Computed values

Compound, Symmetry, Method, Unscreened intraband plasma energy [eV], Lowest bare plasma energy over all polarisations [eV], First (lowest) plasmon energy [eV], Solar absorptance αs (opaque) [%], Luminous transmittance T_lum for a 10 nm thin film [%], Hyperbolic window width [eV]
IrPd2Sn4, R-3m, DFT-r2SCAN, 6.04, 4.30, 14.52, 38, 21, 0.00